In4Al2N3P3 (space group Cm), neutral Vac_In (next to 1 N and 3 P), 36-atom simulation cell, with respect to the elemental phases by r2SCAN → defect formation energy 2.59 eV
YSc2In3N6 (space group P4/mmm), neutral Vac_Y, 48-atom simulation cell, with respect to the elemental phases by r2SCAN+rVV10 (remark: doubtful) → defect formation energy 9.84 eV
Ga5Al2As7 (space group Imm2), neutral Al vacancy, 28-atom cell, from the pure elements by r2SCAN+rVV10 → defect formation energy 4.13 eV
InGa2N2As (space group P3m1), neutral Vac_Ga (next to 4 N), 48-atom simulation cell, with respect to the elemental phases by PBEsol (remark: doubtful) → defect formation energy 3.27 eV
Ga6Al2P5Sb3 (space group R3m), neutral Al vacancy (site 2 of 2), 48-atom cell, from the pure elements by TM (remark: doubtful: it includes the strain energy of another functional's geometry) → defect formation energy 1.28 eV
fluorite UO2, neutral O_i, 24-site supercell, μ_O at the O-rich limit by r2SCAN (remark: doubtful: the cell isn't fully relaxed) → defect formation energy -4.00 eV
Mg2InGa (space group P4/mmm), neutral In-on-Mg antisite, 32-atom cell, from the pure elements by r2SCAN → defect formation energy 0.36 eV
NbRu4CuAl4 (space group Amm2), neutral Ru_Al (next to 6 Al, 2 Cu and 6 Ru), 40-atom simulation cell, with respect to the elemental phases by PBEsol → defect formation energy 2.15 eV
LaRhPdSbAs (space group P4/nmm), neutral Vac_Rh, 30-atom simulation cell, with respect to the elemental phases by PBEsol → defect formation energy 1.46 eV
Pd2Ag5 (space group P-1), neutral Vac_Ag (next to 8 Ag and 4 Pd), 28-site supercell, μ_Ag at the Ag-rich limit by HSE06 (remark: doubtful: it includes the strain energy of another functional's geometry) → defect formation energy 1.04 eV
Hf4Ru7Si6 (space group Im-3m), neutral Vac_Ru (6-fold site), 34-atom simulation cell, with respect to the elemental phases by vdW-DF2 → defect formation energy 3.64 eV
Pb5Sn2Se7 (space group P-1), neutral Se vacancy (next to 5 Pb and 1 Sn), 28-atom cell, from the pure elements by vdW-DF3-opt1 (remark: doubtful: it includes the strain energy of another functional's geometry) → defect formation energy 2.27 eV
Zr6CO (space group R32), neutral Vac_Zr (next to 2 O), 32-atom simulation cell, with respect to the elemental phases by r2SCAN+D3(BJ) → defect formation energy 3.11 eV
Hf2Ta2WC5 (space group R-3m), neutral W vacancy, 40-atom cell, from the pure elements by r2SCAN+SOC (remark: doubtful: it includes the strain energy of another functional's geometry) → defect formation energy 1.39 eV
In6NPSb4 (space group Pmm2), neutral Vac_In (next to 2 N), 24-atom simulation cell, with respect to the elemental phases by PET-OMAD-S (machine-learned potential) → defect formation energy 2.11 eV
Cu5Zn6 (space group Immm), neutral Zn vacancy (11-fold site), 33-atom cell, Cu-rich by PBEsol → defect formation energy 1.19 eV
CaCuAs (space group P31m), neutral Vac_Ca, 27-atom simulation cell, with respect to the elemental phases by HSE06 (remark: doubtful: it includes the strain energy of another functional's geometry) → defect formation energy 3.88 eV
La2Ir3NiP4 (space group P-4m2), neutral P-on-Ni antisite, 40-atom cell, from the pure elements by HSE06 (remark: doubtful: it includes the strain energy of another functional's geometry) → defect formation energy 0.28 eV
MgScAlO4 (space group Imma), neutral Sc_Al, 28-atom simulation cell, with respect to the elemental phases by SevenNet-l3i5 (machine-learned potential) → defect formation energy -1.11 eV
WMoSe4 (space group R3m), neutral Se vacancy (site 3 of 4), 24-atom cell, from the pure elements by r2SCAN+rVV10 → defect formation energy 3.22 eV
Y2Pt5Si2 (space group P4/mmm), neutral Vac_Y (12-fold site), 36-atom simulation cell, with respect to the elemental phases by HSE06 (remark: doubtful: it includes the strain energy of another functional's geometry) → defect formation energy 5.21 eV
Pb3SnSe3Te (space group P4mm), neutral Pb_Te, 32-atom simulation cell, with respect to the elemental phases by HSE06 (remark: doubtful: it includes the strain energy of another functional's geometry) → defect formation energy 1.65 eV
Mg2PbSnSe4 (space group Pmm2), neutral Vac_Se (site 1 of 4), 32-atom simulation cell, with respect to the elemental phases by r2SCAN → defect formation energy 3.15 eV
Ca2Au2PSb (space group P3m1), neutral Vac_Ca (site 2 of 2), 24-atom simulation cell, with respect to the elemental phases by vdW-DF-cx (remark: doubtful: it includes the strain energy of another functional's geometry) → defect formation energy 3.00 eV
W3SnS4Se4 (space group Pm), neutral Sn-on-W antisite (next to 1 S and 5 Se), 24-atom cell, from the pure elements by OFR2 (remark: doubtful: it includes the strain energy of another functional's geometry) → defect formation energy 3.74 eV
MoMn2B4 (space group Immm), neutral B_Mn, 35-atom simulation cell, with respect to the elemental phases by r2SCAN → defect formation energy 3.50 eV
Zr2In (space group P63/mmc), neutral In vacancy, 36-atom cell, Zr-rich by r2SCAN+D3(BJ) (remark: doubtful: it includes the strain energy of another functional's geometry) → defect formation energy 2.26 eV
Ba3Ta2O7 (space group I4/mmm), neutral Vac_Ta, 24-atom simulation cell, with respect to the elemental phases by PBEsol → defect formation energy 4.78 eV
InGa3P2As2 (space group Amm2), neutral Vac_P (next to 4 Ga), 32-atom simulation cell, with respect to the elemental phases by PET-OMAD-S (machine-learned potential) → defect formation energy 3.20 eV
Ge3Si3N8 (space group P-6), neutral F_i, 28-atom simulation cell, with respect to the elemental phases by HSE06 (remark: doubtful: it includes the strain energy of another functional's geometry) → defect formation energy 0.44 eV
Ta3In (space group Pm-3n), neutral In-on-Ta antisite, 32-atom cell, Ta-rich by r2SCAN+SOC → defect formation energy -0.29 eV
Ti4RuCoCu2 (space group P4mm), neutral Co_Ti (next to 1 Co, 5 Cu and 8 Ti), 32-atom simulation cell, with respect to the elemental phases by MACE-MPA-0 (machine-learned potential) → defect formation energy 0.52 eV